Calculated properties

Q: What does SCAN+rVV10 give for Ba2SrSeO6 [Fm-3m, No. 225]?
A: The formation energy is -2.46 eV/atom.

Q: What does PBEsol give for ZrRu2Sn [Fm-3m, No. 225] (+1% biaxial strain parallel to (001), zero out-of-plane strain) (remark: without LO-TO splitting)?
A: The highest zone-center phonon is 208 cm-1.

Task: estimate the LDA result for Gd3AlC [Pm-3m].
Answer: density of states within about 0.2 eV of the Fermi level 0.560 states/eV per atom, spin polarisation near the Fermi level -17.08 % and largest spin moment on one atom 6.929 μB

Q: What does r2SCAN give for Ba3Zr2PbO9 [P-3m1, No. 164]?
A: The electron effective mass is 0.65 m_e.

Task: estimate the r2SCAN result for CuGaSeS [Cc, No. 9].
Answer: mean distance from Se to its 4 nearest neighbours 2.423 Å and mean distance from S to its 4 nearest neighbours 2.294 Å

Task: estimate the r2SCAN+D3(BJ)-ATM result for calcium nitride fluoride [Fd-3m, No. 227].
Answer: computed band gap 2.28 eV

Task: estimate the r2SCAN result for Pd2B [Pnnm, No. 58] (-3.6% biaxial strain parallel to (100), zero out-of-plane strain) (remark: without LO-TO splitting).
Answer: highest zone-center phonon 643 cm-1

Task: estimate the LDA result for MgZn3O2S2 [C2, No. 5].
Answer: volume 15.1 Å³/atom